Crystal	Symmetry	System	experiment	Functional	Remark	Result
PbS2	R-3m	-	-	mTASK	-	DOS near EF (about ±0.2 eV) 0.350 states/eV per atom
TaAl4	I4/m	-	-	DFT (r2SCAN)	-	DOS near EF (about ±0.2 eV) 0.511 states/eV per atom; unscreened plasma energy averaged over polarisation directions 4.282 eV; basal-plane Drude plasma energy ħω_p 4.679 eV; Drude plasma energy ħω_p along the c axis 3.349 eV; mean ρ0 × λ over crystal directions 12.93 10⁻¹⁶ Ω m²; bulk resistivity × MFP, basal plane 10.86 10⁻¹⁶ Ω m²
Al2Mg2Sr	I4/mmm	-	-	HISS	-	DOS near EF (about ±0.2 eV) 0.360 states/eV per atom
AlCuZnHf	F-43m	-	-	DFT (LDA)	doubtful	DOS near EF (about ±0.2 eV) 0.290 states/eV per atom; mean carrier speed at the Fermi energy 5.239 10⁵ m/s
Cu2HfTi3	P4/mmm	-	-	DFT (r2SCAN)	-	DOS near EF (about ±0.2 eV) 0.841 states/eV per atom; spin polarization around the Fermi energy -0.03 %; highest spin magnetic moment among all atomic sites 0.893 μ_B; unscreened plasma energy averaged over polarisation directions 3.429 eV; basal-plane Drude plasma energy ħω_p 3.800 eV; Drude plasma energy ħω_p along the c axis 2.526 eV
ZnCuNiMg	F-43m	at p = 7.5 GPa	-	DFT (r2SCAN)	-	DOS near EF (about ±0.2 eV) 0.383 states/eV per atom; mean carrier speed at the Fermi energy 8.348 10⁵ m/s
CdZnO2	P4/mmm	+3.6% strain along the [001] axis, no transverse cell relaxation	-	r2SCAN+D4	-	DOS near EF (about ±0.2 eV) 0.053 states/eV per atom; ΔE vs. the undeformed cell 9.657 meV per atom; σ_uniaxial (tensile > 0) 7.326 GPa
Bi3Zn4Ba2P	C222	under biaxial strain of +1.5% in the (001) plane	-	hybrid DFT (HSE06)	doubtful	DOS near EF (about ±0.2 eV) 0.212 states/eV per atom; ΔE vs. the undeformed cell 3.576 meV per atom
In2GaAlSb4	P3m1	-	-	DFT (r2SCAN)	-	DOS near EF (about ±0.2 eV) 0.022 states/eV per atom
CsCl-type PdMn	-	-	PdMn (CuAuI type, P4/mmm): ordered moment = 4.4 μB (for Mn, 298 K, neutron diffraction)	rev-vdW-DF2	not the ground state	DOS near EF (about ±0.2 eV) 0.592 states/eV per atom; spin polarization around the Fermi energy -55.48 %; highest spin magnetic moment among all atomic sites 3.895 μ_B
Mo3ZrCN	Imm2	-	-	DFT (r2SCAN)	-	DOS near EF (about ±0.2 eV) 0.474 states/eV per atom; unscreened plasma energy averaged over polarisation directions 4.001 eV; mean ρ0 × λ over crystal directions 12.58 10⁻¹⁶ Ω m²
Ir2EuBaGe6	Amm2	-	-	DFT (PBEsol)	-	DOS near EF (about ±0.2 eV) 0.693 states/eV per atom; spin polarization around the Fermi energy 49.03 %; G_Hill 48.68 GPa; E_VRH 125.4 GPa; highest spin magnetic moment among all atomic sites 6.718 μ_B; Poisson's ratio (Voigt–Reuss–Hill average) 0.288
MoHfS3Te	P3m1	at p = 1 GPa	-	HSE06+D3(BJ)	-	DOS near EF (about ±0.2 eV) 0.493 states/eV per atom
Nb6TiZr2	Fmmm	at p = 3 GPa	-	DFT (PBEsol)	-	DOS near EF (about ±0.2 eV) 1.575 states/eV per atom
Pt3Cu	I4/mmm	-	-	DFT (LDA)	-	DOS near EF (about ±0.2 eV) 1.267 states/eV per atom
Al2GaAg2	P-3m1	at the lattice parameters of Pd2GaAl2	-	DFT (LDA)	-	DOS near EF (about ±0.2 eV) 0.282 states/eV per atom